{"formula": "YLaN₂", "sg": "No. 123", "xc": "LDA", "remark": "doubtful: it includes the strain energy of another functional's geometry", "mixing enthalpy with respect to Fm3̄m LaN and Fm3̄m YN [meV atom⁻¹]": 91.75}
{"formula": "Y₃LaN₄", "sg": "No. 221", "xc": "optB88-vdW", "remark": "doubtful: it includes the strain energy of another functional's geometry", "mixing enthalpy with respect to Fm3̄m LaN and Fm3̄m YN [meV atom⁻¹]": 81.96}